Simulation summary

Q: What does rev-vdW-DF2//r²SCAN+rVV10 give for the reaction CH3* + H* → CH4(g) (recombinative desorption) at facing atoms of two dimer rows (Ge-CH3 and Sn-H) on otherwise H-covered Ge(001)-2×1 (2.56 nm² cell) (remark: not checked against measurements)?
A: The ΔE to the non-interacting products (reaction energy) is 0.83 eV, the reaction energy to the adsorbed products, before desorption is 0.70 eV and the desorption energy E_des (gaseous product) is 0.13 eV.

Q: What does RPBE//rev-vdW-DF2 give for the reaction SiH3CH3* → SiH2CH3* + H* on Ru/Si-terminated CsCl-type RuSi(110) precovered with 14.4 Si per nm² (0.97 nm² cell) (remark: not checked against measurements; the surface itself rearranges)?
A: The ΔEr (each adsorbed species calculated separately) is -0.33 eV.

Task: estimate the rev-vdW-DF2 result for the dissociation of adsorbed CH3NH into adsorbed CH3N and H on Mo/Si-terminated tetragonal MoSi2(110) (remark: not checked against measurements).
Answer: ΔEr (each adsorbed species calculated separately) -0.40 eV

Task: estimate the rev-vdW-DF2 result for SiH3Cl* dissociation to SiH2Cl* and H* on the Co/Si-terminated CoSi(100) surface at a preadsorbed CH2CHCH2 coverage of 3.4 nm⁻² (A = 1.17 nm²) (remark: not checked against measurements; the layer rearranges into a higher form than its reference, and a lower one may exist; it may split as it lands).
Answer: ΔEr (each adsorbed species calculated separately) -0.50 eV

Task: estimate the rev-vdW-DF2 result for the reaction Ni(tmeda)(CH3)Cl* + H* → Ni(tmeda)Cl* + CH4* on Al-terminated NiAl(100) (tmeda: tetramethylethylenediamine) (remark: this method puts whole depositions too far uphill; a bond is so stretched that an adsorbate may be little more than its pieces).
Answer: ΔEr (each adsorbed species calculated separately) -0.69 eV

Q: What does optB88-vdW//rev-vdW-DF2 give for the reaction Ti(NH3)CpCl* → Ti(NH3)(Cp)* + Cl* on N/Ti-terminated TiN(100) (remark: this method puts whole depositions too far uphill)?
A: The ΔEr (each adsorbed species calculated separately) is 0.80 eV.

Q: What does r²SCAN+rVV10//rev-vdW-DF2 give for AlH3(N(CH3)3)(a) → AlH2(N(CH3)3)(a) + H(a) on RuAl (110) with Al/Ru termination (remark: this method puts whole depositions too far uphill; the slab's lower magnetic state isn't used)?
A: The ΔEr (each adsorbed species calculated separately) is -0.51 eV.

Q: What does optB88-vdW//rev-vdW-DF2 give for the reaction Hf(N(CH3)2)2Cp(NH)* → Hf(N(CH3)2)2(Cp)* + NH* on Hf/N-terminated HfN(100) (remark: this method puts whole depositions too far uphill)?
A: The ΔEr (each adsorbed species calculated separately) is 1.41 eV.

Q: What does RPBE//r²SCAN+rVV10 give for the etch step (*Si)(*SiH)2SiH + H(g) → Si-H-Si, with the radical bridging the two atoms whose bond has parted (H• breaking the Si-Si chain bond) on Si(110) with a single hydrogen atom chemisorbed on each first-layer silicon atom (in-plane cell area of 1.25 nm²) (remark: not checked against measurements)?
A: The relative energy of the product (separated reactants = 0) is -0.30 eV.

Task: estimate the RPBE//rev-vdW-DF2 result for the step SiI2CH3* → CH3* + SiI2* on the (131) surface of C54-TiSi2 (a < b < c) with Si/Ti termination (remark: not checked against measurements).
Answer: ΔEr (each adsorbed species calculated separately) 0.65 eV

Task: estimate the RPBE//rev-vdW-DF2 result for adsorbed CH3OH → adsorbed CH2OH + adsorbed H on Ru(10-15) bearing 2.4 Me-amd ligands per nm² (1.69 nm² cell, Me-amd: N,N'-dimethylacetamidinate) (remark: not checked against measurements).
Answer: ΔEr (each adsorbed species calculated separately) 0.08 eV

Task: estimate the optB88-vdW//rev-vdW-DF2 result for AlH2F* → AlHF* + H* on the Al-terminated Ni2Al3(10-11) surface (remark: this method puts whole depositions too far uphill).
Answer: ΔEr (each adsorbed species calculated separately) 0.14 eV

Task: estimate the RPBE//rev-vdW-DF2 result for the reaction CHCHCCHCHCHC* → CCHCHCHC* + C2H2* on Pt(111) (remark: not checked against measurements).
Answer: ΔEr (each adsorbed species calculated separately) -0.35 eV

Task: estimate the RPBE//rev-vdW-DF2 result for the reaction Ti(N(CH3)2)4* + H* → Ti(N(CH3)2)3* + HN(CH3)2* on Si/Ti-terminated Ti5Si3(0001) (remark: this method puts whole depositions too far uphill; the program warned about an electronic state).
Answer: ΔEr (each adsorbed species calculated separately) 0.08 eV

Q: What does r²SCAN+rVV10 give for the etch step *Al + *OH + HBr(g) → *Al-Br + H2O(g) (HBr turning OH into H2O) on alpha-Al2O3(0001) bearing 5.1 terminal OH/nm² and 5.1 bridging OH/nm² (in-plane cell area of 1.37 nm²) (remark: not checked against measurements; other bonds change too)?
A: The energy of reaction for infinitely separated reactants and products is 0.02 eV and the ΔE (separated reactants → adsorbed products) is -1.02 eV.

Task: estimate the r²SCAN+rVV10 result for the etch step *TaF + *F → TaF2(g) (the Ta is an adatom, and takes F from the terrace) on Ta(110) + 0.8 F nm⁻² (terrace) (cell area 1.23 nm²) (remark: not checked against measurements; the open-shell product is less sure).
Answer: ΔEr for forming the separated products 4.98 eV and desorption energy of the product molecule 5.32 eV

Task: estimate the r²SCAN+rVV10//rev-vdW-DF2 result for the reaction Al(N(CH3)2)(Cp)* → Al(N(CH3)2)* + (Cp)* on Al-terminated D023-ZrAl3(110) (remark: this method puts whole depositions too far uphill).
Answer: ΔEr (each adsorbed species calculated separately) 0.43 eV

Q: What does r²SCAN+rVV10//rev-vdW-DF2 give for adsorbed AlClI → adsorbed AlCl + adsorbed I on η2-CuAl(001) with Al/Cu termination, lattice axes labelled so that b < c < a (remark: this method puts whole depositions too far uphill)?
A: The ΔEr (each adsorbed species calculated separately) is 0.11 eV.

Task: estimate the r²SCAN on r²SCAN+rVV10 geometries result for the reaction Si-C + HBr → Si-Br + H-C of one molecule with one Si-C bond in amorphous SiOCN with 11% H (modelled as Si40O40N18C10H14) (at one 1.98 Å bond picked for a low transition state and for a low product, with the attacked Si bonded to 2 O, 1 N and 1 C, and the leaving C to 2 H and 2 Si at angles of 97°, 109° and 140° to the bond) (remark: the same calculation in r2SCAN+rVV10 missed its lab check on reaction energies; the glass is a bond-switching model).
Answer: reaction energy relative to the gas-phase molecule and the pristine glass (negative = exothermic) -2.35 eV

Q: What does rev-vdW-DF2 give for cleavage of SiH2Cl2* into SiH2Cl* and Cl* on NiSi(111) with Ni/Si termination and 6.9 preadsorbed Cl per nm² (A = 1.16 nm²) (remark: not checked against measurements; the layer rearranges into a higher form than its reference, and a lower one may exist)?
A: The ΔEr (each adsorbed species calculated separately) is 0.09 eV.

Q: What does ωB97M-V//r²SCAN+rVV10 give for the ligand transfer F* + AlCl(CH3)2 → Cl* + AlF(CH3)2, which hands Cl to a top Zr atom (originally bonded to 5 F and 3 O; already with 1 Cl in place of as many F) on fluorinated (-111)-oriented slab of monoclinic ZrO2 with 18.0 × 10¹⁴ fluorine atoms per cm² (cell area 1.33 nm²) (remark: not checked against measurements; the ligand ends on another atom; the starting surface has a lower form; the surface is metastable, as it has a lower form)?
A: The reaction energy at infinite separation of both reactants and products is 0.09 eV and the desorption energy of the product molecule is 1.05 eV.

Task: estimate the r²SCAN+rVV10//rev-vdW-DF2 result for CH3CH2CH2CH3* → CH3CH2CH2CH2* + H* on θ-CuAl2(101) (Al/Cu-terminated) (remark: not checked against measurements).
Answer: ΔEr (each adsorbed species calculated separately) -0.05 eV

Task: estimate the HSE06-D3(BJ)//r²SCAN+rVV10 result for the reaction O-H* + O-Cu(dmap)* → (O)2Cu* + Hdmap (later ligand exchange; following O-H* + Cu(dmap)2 → O-Cu(dmap)* + Hdmap; the grafted Cu is bonded to one O of the surface; dmap = 1-dimethylamino-2-propoxo) on OH-terminated amorphous SiO2 (4.1 OH/nm²) (surface supercell of 1.45 nm²) (remark: not checked against measurements; one patch of a glass that a learned potential made).
Answer: reaction energy including product desorption, at the best site found 2.38 eV

Q: What does optB88-vdW//rev-vdW-DF2 give for the C2H2 + O → CHC + OH reaction with all species adsorbed on Rh(100) (remark: not checked against measurements)?
A: The ΔEr (each adsorbed species calculated separately) is 0.11 eV.